First-principles data

Q: What does LAK give for β-lithium aluminide (space group No. 227) (r2SCAN-relaxed structure)?
A: The ballistic-limit conductance per cross-sectional area, current crossing the (001) plane is 0.139 ×10¹⁵ S/m², the ballistic-limit conductance per cross-sectional area, current crossing the (110) plane is 0.140 ×10¹⁵ S/m² and the ballistic-limit conductance per cross-sectional area, current crossing the (111) plane is 0.138 ×10¹⁵ S/m².

Q: What does DFT-PBEsol give for hexagonal LuPdAl (space group No. 189) (remark: not checked against measurements; the lattice has imaginary phonons at 295 K in one or more functionals)?
A: The ballistic-limit conductance per cross-sectional area, current crossing the (0001) plane is 0.737 ×10¹⁵ S/m², the ballistic-limit conductance per cross-sectional area, current crossing the (10-10) plane is 0.416 ×10¹⁵ S/m², the ballistic-limit conductance per cross-sectional area, current crossing the (11-20) plane is 0.422 ×10¹⁵ S/m², the ballistic-limit conductance per cross-sectional area, current crossing the (10-11) plane is 0.723 ×10¹⁵ S/m² and the ballistic conductance per area, mean over all planes is 0.589 ×10¹⁵ S/m².

Task: estimate the DFT-r2SCAN result for MgZn2-type KAu2 (r2SCAN-relaxed structure).
Answer: ballistic-limit conductance per cross-sectional area, current crossing the (0001) plane 0.306 ×10¹⁵ S/m², ballistic-limit conductance per cross-sectional area, current crossing the (10-10) plane 0.334 ×10¹⁵ S/m², ballistic-limit conductance per cross-sectional area, current crossing the (11-20) plane 0.350 ×10¹⁵ S/m² and ballistic-limit conductance per cross-sectional area, current crossing the (10-11) plane 0.379 ×10¹⁵ S/m²

Task: estimate the DFT-HSE06 result for filled skutterudite LaFe4P12 (r2SCAN-relaxed structure).
Answer: ballistic-limit conductance per cross-sectional area, current crossing the (001) plane 0.160 ×10¹⁵ S/m², ballistic-limit conductance per cross-sectional area, current crossing the (110) plane 0.170 ×10¹⁵ S/m² and ballistic-limit conductance per cross-sectional area, current crossing the (111) plane 0.178 ×10¹⁵ S/m²

Q: What does DFT-PBEsol give for orthorhombic LaPdCd2 (space group No. 63) (crystal structure from r2SCAN, cell edges a, c, b in order of increasing length)?
A: The ballistic-limit conductance per cross-sectional area, current crossing the (001) plane is 0.323 ×10¹⁵ S/m², the ballistic-limit conductance per cross-sectional area, current crossing the (100) plane is 0.450 ×10¹⁵ S/m², the ballistic-limit conductance per cross-sectional area, current crossing the (010) plane is 0.232 ×10¹⁵ S/m², the ballistic-limit conductance per cross-sectional area, current crossing the (110) plane is 0.429 ×10¹⁵ S/m², the ballistic-limit conductance per cross-sectional area, current crossing the (101) plane is 0.429 ×10¹⁵ S/m² and the ballistic-limit conductance per cross-sectional area, current crossing the (011) plane is 0.302 ×10¹⁵ S/m².

Q: What does DFT-PBEsol give for orthorhombic BaPtIn2 (space group No. 63) (crystal structure from r2SCAN, cell edges a, c, b in order of increasing length)?
A: The ballistic-limit conductance per cross-sectional area, current crossing the (111) plane is 0.351 ×10¹⁵ S/m².

Q: What does DFT-r2SCAN give for rhombohedral La3Pt2 (space group No. 148) (r2SCAN-relaxed structure)?
A: The ballistic-limit conductance per cross-sectional area, current crossing the (0001) plane is 0.287 ×10¹⁵ S/m², the ballistic-limit conductance per cross-sectional area, current crossing the (10-10) plane is 0.273 ×10¹⁵ S/m², the ballistic-limit conductance per cross-sectional area, current crossing the (11-20) plane is 0.275 ×10¹⁵ S/m² and the ballistic-limit conductance per cross-sectional area, current crossing the (10-11) plane is 0.273 ×10¹⁵ S/m².

Q: What does DFT-PBEsol give for tetragonal LiLaBi2 (space group No. 129) (r2SCAN-relaxed structure) (remark: without dispersion, so weakly bound layers or chains may lie too far apart)?
A: The ballistic-limit conductance per cross-sectional area, current crossing the (001) plane is 0.105 ×10¹⁵ S/m², the ballistic-limit conductance per cross-sectional area, current crossing the (100) plane is 0.380 ×10¹⁵ S/m², the ballistic-limit conductance per cross-sectional area, current crossing the (110) plane is 0.337 ×10¹⁵ S/m², the ballistic-limit conductance per cross-sectional area, current crossing the (101) plane is 0.356 ×10¹⁵ S/m² and the ballistic-limit conductance per cross-sectional area, current crossing the (111) plane is 0.326 ×10¹⁵ S/m².

Q: What does LAK give for D0a TiCu3 (crystal structure from r2SCAN, cell edges a, c, b in order of increasing length)?
A: The ballistic-limit conductance per cross-sectional area, current crossing the (111) plane is 0.582 ×10¹⁵ S/m².

Task: estimate the DFT-PBEsol result for orthorhombic potassium metal (K) (space group No. 63) (r²SCAN geometry, a < b < c setting) (remark: in the main functional it relaxed into a higher symmetry).
Answer: ballistic-limit conductance per cross-sectional area, current crossing the (001) plane 0.325 ×10¹⁵ S/m², ballistic-limit conductance per cross-sectional area, current crossing the (100) plane 0.327 ×10¹⁵ S/m², ballistic-limit conductance per cross-sectional area, current crossing the (010) plane 0.326 ×10¹⁵ S/m², ballistic-limit conductance per cross-sectional area, current crossing the (110) plane 0.326 ×10¹⁵ S/m², ballistic-limit conductance per cross-sectional area, current crossing the (101) plane 0.327 ×10¹⁵ S/m² and ballistic-limit conductance per cross-sectional area, current crossing the (011) plane 0.326 ×10¹⁵ S/m²

Q: What does LAK give for Ni2ZrAl (space group Fm-3m) (r2SCAN structure) (remark: the lattice has imaginary phonons at 295 K in one or more functionals)?
A: The ballistic-limit conductance per cross-sectional area, current crossing the (001) plane is 0.686 ×10¹⁵ S/m², the ballistic-limit conductance per cross-sectional area, current crossing the (110) plane is 0.768 ×10¹⁵ S/m² and the ballistic-limit conductance per cross-sectional area, current crossing the (111) plane is 0.828 ×10¹⁵ S/m².

Q: What does DFT-HSE06 give for B19 MoIr (remark: not checked against measurements)?
A: The ballistic-limit conductance per cross-sectional area, current crossing the (001) plane is 0.866 ×10¹⁵ S/m², the ballistic-limit conductance per cross-sectional area, current crossing the (100) plane is 1.08 ×10¹⁵ S/m², the ballistic-limit conductance per cross-sectional area, current crossing the (010) plane is 1.13 ×10¹⁵ S/m², the ballistic-limit conductance per cross-sectional area, current crossing the (110) plane is 1.16 ×10¹⁵ S/m², the ballistic-limit conductance per cross-sectional area, current crossing the (101) plane is 1.02 ×10¹⁵ S/m² and the ballistic-limit conductance per cross-sectional area, current crossing the (011) plane is 1.09 ×10¹⁵ S/m².

Q: What does DFT-r2SCAN give for Li2CdGe (space group Fm-3m) (r2SCAN structure) (remark: the lattice has imaginary phonons at 295 K in one or more functionals)?
A: The ballistic-limit conductance per cross-sectional area, current crossing the (001) plane is 0.584 ×10¹⁵ S/m², the ballistic-limit conductance per cross-sectional area, current crossing the (110) plane is 0.642 ×10¹⁵ S/m² and the ballistic-limit conductance per cross-sectional area, current crossing the (111) plane is 0.647 ×10¹⁵ S/m².

Q: What does LAK give for Y3GaC (space group Pm-3m) (r2SCAN structure) (remark: its Fermi surface is small, so slight doping could change this greatly)?
A: The ballistic-limit conductance per cross-sectional area, current crossing the (001) plane is 0.0331 ×10¹⁵ S/m², the ballistic-limit conductance per cross-sectional area, current crossing the (110) plane is 0.0303 ×10¹⁵ S/m² and the ballistic-limit conductance per cross-sectional area, current crossing the (111) plane is 0.0307 ×10¹⁵ S/m².

Q: What does DFT-PBEsol give for hexagonal ScPtIn (space group No. 189) (r2SCAN-relaxed structure)?
A: The ballistic-limit conductance per cross-sectional area, current crossing the (0001) plane is 0.625 ×10¹⁵ S/m², the ballistic-limit conductance per cross-sectional area, current crossing the (10-10) plane is 0.369 ×10¹⁵ S/m², the ballistic-limit conductance per cross-sectional area, current crossing the (11-20) plane is 0.367 ×10¹⁵ S/m² and the ballistic-limit conductance per cross-sectional area, current crossing the (10-11) plane is 0.619 ×10¹⁵ S/m².

Task: estimate the DFT-r2SCAN result for tetragonal PdBi2 (space group No. 139) (r2SCAN-relaxed structure) (remark: without dispersion, so weakly bound layers or chains may lie too far apart; the lattice has imaginary phonons at 295 K in one or more functionals).
Answer: ballistic-limit conductance per cross-sectional area, current crossing the (001) plane 0.526 ×10¹⁵ S/m², ballistic-limit conductance per cross-sectional area, current crossing the (100) plane 0.597 ×10¹⁵ S/m², ballistic-limit conductance per cross-sectional area, current crossing the (110) plane 0.639 ×10¹⁵ S/m², ballistic-limit conductance per cross-sectional area, current crossing the (101) plane 0.603 ×10¹⁵ S/m² and ballistic-limit conductance per cross-sectional area, current crossing the (111) plane 0.638 ×10¹⁵ S/m²

Task: estimate the DFT-HSE06 result for LuRh3C (space group Pm-3m) (r2SCAN structure).
Answer: ballistic-limit conductance per cross-sectional area, current crossing the (001) plane 0.0762 ×10¹⁵ S/m², ballistic-limit conductance per cross-sectional area, current crossing the (110) plane 0.0670 ×10¹⁵ S/m² and ballistic-limit conductance per cross-sectional area, current crossing the (111) plane 0.0673 ×10¹⁵ S/m²

Q: What does DFT-PBEsol give for orthorhombic Ru2Si (space group No. 62) (remark: not checked against measurements)?
A: The ballistic-limit conductance per cross-sectional area, current crossing the (001) plane is 0.545 ×10¹⁵ S/m², the ballistic-limit conductance per cross-sectional area, current crossing the (100) plane is 0.511 ×10¹⁵ S/m², the ballistic-limit conductance per cross-sectional area, current crossing the (010) plane is 0.735 ×10¹⁵ S/m², the ballistic-limit conductance per cross-sectional area, current crossing the (110) plane is 0.650 ×10¹⁵ S/m², the ballistic-limit conductance per cross-sectional area, current crossing the (101) plane is 0.554 ×10¹⁵ S/m² and the ballistic-limit conductance per cross-sectional area, current crossing the (011) plane is 0.684 ×10¹⁵ S/m².

Task: estimate the LAK result for Pd2Zn (space group Pnma) (r2SCAN structure, axes b < a < c).
Answer: ballistic-limit conductance per cross-sectional area, current crossing the (001) plane 0.442 ×10¹⁵ S/m², ballistic-limit conductance per cross-sectional area, current crossing the (100) plane 0.464 ×10¹⁵ S/m², ballistic-limit conductance per cross-sectional area, current crossing the (010) plane 0.298 ×10¹⁵ S/m², ballistic-limit conductance per cross-sectional area, current crossing the (110) plane 0.403 ×10¹⁵ S/m², ballistic-limit conductance per cross-sectional area, current crossing the (101) plane 0.479 ×10¹⁵ S/m² and ballistic-limit conductance per cross-sectional area, current crossing the (011) plane 0.354 ×10¹⁵ S/m²

Q: What does DFT-HSE06 give for cuprostibite (dicopper antimonide) (r2SCAN-relaxed structure)?
A: The ballistic-limit conductance per cross-sectional area, current crossing the (001) plane is 0.544 ×10¹⁵ S/m², the ballistic-limit conductance per cross-sectional area, current crossing the (100) plane is 0.686 ×10¹⁵ S/m², the ballistic-limit conductance per cross-sectional area, current crossing the (110) plane is 0.675 ×10¹⁵ S/m², the ballistic-limit conductance per cross-sectional area, current crossing the (101) plane is 0.639 ×10¹⁵ S/m² and the ballistic-limit conductance per cross-sectional area, current crossing the (111) plane is 0.646 ×10¹⁵ S/m².

Q: What does DFT-PBEsol give for orthorhombic Ta3S2 (space group No. 39) (r²SCAN meta-GGA geometry, axes labelled b, a, c from longest to shortest) (remark: its Fermi surface is small, so slight doping could change this greatly)?
A: The ballistic-limit conductance per cross-sectional area, current crossing the (111) plane is 0.0399 ×10¹⁵ S/m².

Q: What does r2SCAN + SOC give for Pt5ZnAs (space group P4/mmm) (r2SCAN structure)?
A: The ballistic-limit conductance per cross-sectional area, current crossing the (001) plane is 0.410 ×10¹⁵ S/m², the ballistic-limit conductance per cross-sectional area, current crossing the (100) plane is 0.443 ×10¹⁵ S/m², the ballistic-limit conductance per cross-sectional area, current crossing the (110) plane is 0.456 ×10¹⁵ S/m², the ballistic-limit conductance per cross-sectional area, current crossing the (101) plane is 0.450 ×10¹⁵ S/m² and the ballistic-limit conductance per cross-sectional area, current crossing the (111) plane is 0.458 ×10¹⁵ S/m².

Task: estimate the DFT-HSE06 result for hexagonal Laves phase ZrOs2 (r2SCAN-relaxed structure).
Answer: ballistic-limit conductance per cross-sectional area, current crossing the (0001) plane 0.547 ×10¹⁵ S/m², ballistic-limit conductance per cross-sectional area, current crossing the (10-10) plane 0.376 ×10¹⁵ S/m², ballistic-limit conductance per cross-sectional area, current crossing the (11-20) plane 0.381 ×10¹⁵ S/m² and ballistic-limit conductance per cross-sectional area, current crossing the (10-11) plane 0.434 ×10¹⁵ S/m²

Q: What does DFT-r2SCAN give for hexagonal Zr5ZnSb3 (space group No. 193) (r2SCAN-relaxed structure)?
A: The ballistic-limit conductance per cross-sectional area, current crossing the (0001) plane is 0.270 ×10¹⁵ S/m², the ballistic-limit conductance per cross-sectional area, current crossing the (10-10) plane is 0.245 ×10¹⁵ S/m², the ballistic-limit conductance per cross-sectional area, current crossing the (11-20) plane is 0.247 ×10¹⁵ S/m² and the ballistic-limit conductance per cross-sectional area, current crossing the (10-11) plane is 0.278 ×10¹⁵ S/m².

Task: estimate the DFT-HSE06 result for hexagonal SrPtSb (space group No. 187) (r2SCAN-relaxed structure) (remark: without dispersion, so weakly bound layers or chains may lie too far apart).
Answer: ballistic-limit conductance per cross-sectional area, current crossing the (0001) plane 0.262 ×10¹⁵ S/m², ballistic-limit conductance per cross-sectional area, current crossing the (10-10) plane 0.495 ×10¹⁵ S/m², ballistic-limit conductance per cross-sectional area, current crossing the (11-20) plane 0.516 ×10¹⁵ S/m² and ballistic-limit conductance per cross-sectional area, current crossing the (10-11) plane 0.451 ×10¹⁵ S/m²

Task: estimate the r2SCAN + SOC result for orthorhombic YNiC2 (space group No. 38) (r²SCAN geometry, a < b < c setting) (remark: the lattice has imaginary phonons at 295 K in one or more functionals).
Answer: ballistic-limit conductance per cross-sectional area, current crossing the (001) plane 0.185 ×10¹⁵ S/m², ballistic-limit conductance per cross-sectional area, current crossing the (100) plane 0.573 ×10¹⁵ S/m², ballistic-limit conductance per cross-sectional area, current crossing the (010) plane 0.277 ×10¹⁵ S/m², ballistic-limit conductance per cross-sectional area, current crossing the (110) plane 0.458 ×10¹⁵ S/m², ballistic-limit conductance per cross-sectional area, current crossing the (101) plane 0.498 ×10¹⁵ S/m² and ballistic-limit conductance per cross-sectional area, current crossing the (011) plane 0.246 ×10¹⁵ S/m²

Q: What does DFT-PBEsol give for MgNi2P (space group Pnma) (r2SCAN structure, axes c < b < a)?
A: The ballistic-limit conductance per cross-sectional area, current crossing the (001) plane is 0.340 ×10¹⁵ S/m², the ballistic-limit conductance per cross-sectional area, current crossing the (100) plane is 0.225 ×10¹⁵ S/m², the ballistic-limit conductance per cross-sectional area, current crossing the (010) plane is 0.332 ×10¹⁵ S/m², the ballistic-limit conductance per cross-sectional area, current crossing the (110) plane is 0.278 ×10¹⁵ S/m², the ballistic-limit conductance per cross-sectional area, current crossing the (101) plane is 0.323 ×10¹⁵ S/m² and the ballistic-limit conductance per cross-sectional area, current crossing the (011) plane is 0.352 ×10¹⁵ S/m².

Task: estimate the DFT-PBEsol result for orthorhombic copper germanide (crystal structure from r2SCAN, cell edges a, c, b in order of increasing length).
Answer: ballistic-limit conductance per cross-sectional area, current crossing the (001) plane 0.690 ×10¹⁵ S/m², ballistic-limit conductance per cross-sectional area, current crossing the (100) plane 0.817 ×10¹⁵ S/m², ballistic-limit conductance per cross-sectional area, current crossing the (010) plane 0.808 ×10¹⁵ S/m², ballistic-limit conductance per cross-sectional area, current crossing the (110) plane 0.838 ×10¹⁵ S/m², ballistic-limit conductance per cross-sectional area, current crossing the (101) plane 0.787 ×10¹⁵ S/m² and ballistic-limit conductance per cross-sectional area, current crossing the (011) plane 0.739 ×10¹⁵ S/m²

Q: What does r2SCAN + SOC give for Y3WB7 (space group Cmcm) (r2SCAN structure, axes a < c < b)?
A: The ballistic-limit conductance per cross-sectional area, current crossing the (111) plane is 0.121 ×10¹⁵ S/m².

Q: What does DFT-PBEsol give for tetragonal La5Cu4P4O4Cl2 (space group No. 139) (r2SCAN-relaxed structure)?
A: The ballistic-limit conductance per cross-sectional area, current crossing the (001) plane is 0.00176 ×10¹⁵ S/m², the ballistic-limit conductance per cross-sectional area, current crossing the (100) plane is 0.199 ×10¹⁵ S/m², the ballistic-limit conductance per cross-sectional area, current crossing the (110) plane is 0.175 ×10¹⁵ S/m², the ballistic-limit conductance per cross-sectional area, current crossing the (101) plane is 0.199 ×10¹⁵ S/m² and the ballistic-limit conductance per cross-sectional area, current crossing the (111) plane is 0.174 ×10¹⁵ S/m².

Task: estimate the DFT-PBEsol result for Sc5Si3 (space group P63/mcm) (r2SCAN structure).
Answer: ballistic-limit conductance per cross-sectional area, current crossing the (0001) plane 0.243 ×10¹⁵ S/m², ballistic-limit conductance per cross-sectional area, current crossing the (10-10) plane 0.249 ×10¹⁵ S/m², ballistic-limit conductance per cross-sectional area, current crossing the (11-20) plane 0.247 ×10¹⁵ S/m² and ballistic-limit conductance per cross-sectional area, current crossing the (10-11) plane 0.254 ×10¹⁵ S/m²

Q: What does TASK give for CuAu-type MgIn (remark: not checked against measurements)?
A: The ballistic-limit conductance per cross-sectional area, current crossing the (001) plane is 0.717 ×10¹⁵ S/m², the ballistic-limit conductance per cross-sectional area, current crossing the (100) plane is 0.780 ×10¹⁵ S/m², the ballistic-limit conductance per cross-sectional area, current crossing the (110) plane is 0.870 ×10¹⁵ S/m², the ballistic-limit conductance per cross-sectional area, current crossing the (101) plane is 0.774 ×10¹⁵ S/m², the ballistic-limit conductance per cross-sectional area, current crossing the (111) plane is 0.862 ×10¹⁵ S/m² and the ballistic conductance per area, mean over all planes is 0.810 ×10¹⁵ S/m².